Simulation summary

* KBaP (F4̄3m): r²SCAN magnetic moment 0.00 μB/atom
* Ba₃Sc₂O₅Te (P4/mmm): HSE computed minimum direct band gap 2.70 eV, density 5.65 g/cm^3, signed distance to the hull of all other phases (positive above) -5 meV atom⁻¹
* CaAuSb (P6₃mc): r²SCAN plasmonic figure of merit −ε′/ε″ at 633 nm 0.00, optical reflectance for 633 nm light 53 %, visible light transmission (VLT) at 10 nm film thickness 14 %
* YNiZn (P6̄2m): r2SCAN, from the optical spectrum ωp,intra 3.84 eV
* TlCN (R3m): r²SCAN average volume per atom 20.3 Å³ per atom
* Nb4B7 (P-6m2): r²SCAN magnetic moment 0.00 μB/atom
* LuAlF6 (P21/m): r²SCAN low-frequency dielectric constant 8.7
* MgGeTeO₆ (P312), temperature: 300, carriers: electrons, doping: 19: r²SCAN deformation potential constant E1 for electrons 6.8 eV, high-frequency dielectric constant ε∞ used in the AMSET calculation 3.5, low-frequency dielectric constant used as input to AMSET 9.6, effective polar optical phonon energy 70 meV, longitudinal elastic constant supplied to AMSET 244 GPa